Compound & Case & Method & Result \\
\hline
reactant complex of the gas-phase protolysis Co(EtCp)2 + HCOOH → Co(EtCp)(HCOO) + EtCpH & doublet; EtCpH: 1-ethylcyclopentadiene & ωB97X-D3(BJ) & H–C distance (bond formed in the reaction) 2.15 angstrom; Mayer bond order of the H–C bond formed in the reaction 0.04 \\
the transition state of the gas-phase silylation Mo(CH2CHCH2)Cp(CO)2 + SiH2Cl2 → Mo(SiHCl2)Cp(CO)2 + CH3CHCH2 & singlet path & ωB97X-D3(BJ) & distance between the H and C atoms of the bond being made 1.65 angstrom; H–C Mayer bond order (forming bond) 0.22 \\